DFT results

1. Ba2PtZn2 (C2/m), Pd substituting for Pt, 1 in 6: LDA (remark: doubtful: it includes the strain energy of another functional's geometry) substitutional energy 0.45 eV
2. CaCu2O3 (Pmmn), Sc substituting for Ca, 1 in 8: PBEsol (remark: doubtful) substitutional energy -1.74 eV
3. Ag$_{2}$HgGeSTe$_{3}$ (Cm, #8), bromine at the sulfur position, substitution level 1/4: HSE06 (remark: doubtful: it includes the strain energy of another functional's geometry) substitutional energy 0.35 eV
4. Ti6O (P-31c), Se substituting for O, 1 in 6: PBEsol substitutional energy 5.29 eV
5. copper zinc germanide (Cu$_{6}$Zn$_{5}$Ge) (P2/m, #10), nickel at the copper position (next to 4 Cu, 2 Ge and 6 Zn), substitution level 1/12: LDA (remark: doubtful: it includes the strain energy of another functional's geometry) substitutional energy -0.51 eV
6. strontium silver silicide (SrAgSi) (I-4m2, #119), zinc at the silver position, substitution level 1/10: HSE06 substitutional energy -0.26 eV
7. gallium aluminum arsenide (Ga$_{2}$AlAs$_{3}$) (C2, #5), germanium at the arsenic position (site 2 of 3), substitution level 1/24: HSE06 (remark: doubtful: it includes the strain energy of another functional's geometry) substitutional energy 1.95 eV
8. enargite-type Cu$_{3}$SbS$_{4}$, chromium at the antimony position, substitution level 1/4: PBEsol substitutional energy -0.99 eV
9. CdHg$_{3}$SeTe$_{3}$ (Amm2, #38), bismuth at the mercury position (next to 1 Se and 3 Te), substitution level 1/12: PBEsol substitutional energy 0.95 eV
10. Bi3Se3O (P63/m), Cl substituting for O, 1 in 4: LDA (remark: doubtful: it includes the strain energy of another functional's geometry) substitutional energy 1.59 eV
11. α-BiSeO$_{3}$Cl, tellurium at the selenium position, substitution level 1/4: HSE06 (remark: doubtful: two programs disagree under PBEsol) substitutional energy -0.55 eV
12. Rh2Cu5 (P-1), Au substituting for Cu (next to 8 Cu and 4 Rh), 1 in 20: PET-MAD-S 1.6 (machine-learned potential) substitutional energy 0.23 eV
13. FeAl3Si2 (I4cm), Co substituting for Fe, 1 in 4: MS1 (remark: doubtful) substitutional energy -0.18 eV
14. intermetallic La$_{3}$Ru$_{2}$Zn$_{9}$ (C2/m, #12), strontium at the lanthanum position (17-fold site), substitution level 1/6: PBEsol substitutional energy 0.97 eV
15. Cs2NaFeBr6 (I4/mmm), Ba substituting for Cs, 1 in 6: MACE-MPA-0 (machine-learned potential) (remark: not the ground state) substitutional energy -2.20 eV
16. intermetallic LaIr$_{2}$Al$_{3}$ (P6/mmm, #191), strontium at the lanthanum position, substitution level 1/6: r2SCAN-L (remark: doubtful: it includes the strain energy of another functional's geometry) substitutional energy 1.06 eV
17. TaV3Te8 (P-6m2), Sb substituting for Te (site 4 of 4), 1 in 24: rVV10 substitutional energy 0.79 eV
18. pyrite IrO$_{2}$, titanium at the iridium position, substitution level 1/16: r2SCAN substitutional energy -6.68 eV
19. barium copper oxide (BaCu$_{2}$O$_{2}$) (I4$_{1}$/amd, #141), rhenium at the copper position, substitution level 1/12: PBEsol (remark: doubtful: it relaxed to a cell whose proportions differ from the given one's by over 8%) substitutional energy 2.95 eV
20. AgNCO (P2$_{1}$/m, #11), selenium at the carbon position, substitution level 1/8: r2SCAN (remark: doubtful: it includes the strain energy of another functional's geometry) substitutional energy 2.75 eV
21. strontium zinc antimonide (SrZn$_{3}$Sb$_{3}$) (R-3, #148), lead at the antimony position, substitution level 1/12: mBEEF (remark: doubtful: it includes the strain energy of another functional's geometry) substitutional energy 0.78 eV
22. yttrium scandium antimonide (YScSb$_{2}$) (R-3m, #166), tin at the antimony position, substitution level 1/14: SCAN+rVV10 (remark: doubtful: it includes the strain energy of another functional's geometry) substitutional energy 1.16 eV
23. intermetallic ZrAuGa (Pnma, #62), lead at the gallium position, substitution level 1/8: r2SCAN substitutional energy 1.62 eV
24. LaAsO4 (I41/a), Sn substituting for As, 1 in 4: PET-OMat-S (machine-learned potential) substitutional energy 1.68 eV
25. bismuth tin arsenide (Bi$_{2}$Sn$_{3}$As$_{6}$) (Cm, #8), aluminum at the tin position (site 1 of 3), substitution level 1/9: PET-OMAD-S (machine-learned potential) substitutional energy 0.00 eV
26. A15 Nb$_{3}$Sn, arsenic at the niobium position, substitution level 1/24: BLYP (remark: doubtful: it includes the strain energy of another functional's geometry) substitutional energy 0.28 eV
27. L12-ordered CoPt$_{3}$, nickel at the platinum position, substitution level 1/24: PET-OMat-S (machine-learned potential) substitutional energy -0.02 eV
28. strontium zinc phosphide (SrZn$_{2}$P$_{2}$) (I4/mmm, #139), aluminum at the zinc position, substitution level 1/10: r2SCAN+SOC substitutional energy 0.34 eV
29. cubic CaSiO3 perovskite (Pm-3m), Ir substituting for Si, 1 in 7: PET-OMat-S (machine-learned potential) substitutional energy 7.51 eV
30. chalcopyrite AgAlSe2 (I-42d), Li substituting for Al, 1 in 8: PBEsol (remark: doubtful) substitutional energy 1.52 eV
31. intermetallic MgLa$_{2}$Zn$_{4}$In$_{3}$ (C222, #21), germanium at the indium position (4-fold site), substitution level 1/9: SevenNet-l3i5 (machine-learned potential) substitutional energy -0.01 eV
32. intermetallic W$_{2}$Ru$_{3}$Ir$_{3}$ (P-6m2, #187), tantalum at the tungsten position (site 1 of 2), substitution level 1/6: r2SCAN+rVV10 (remark: doubtful: it includes the strain energy of another functional's geometry) substitutional energy -0.84 eV